First-principles data

At the r2SCAN+rVV10 level, Li13AlSi2Te4 (P-4m2) shows a volume of 19.2 Å³ per atom.